Computed values

1. olivine-type Ca2GeS4: r2SCAN+rVV10, harmonic RMS displacement of Ge along one axis at 298 K (r2SCAN+rVV10) 0.0983 angstrom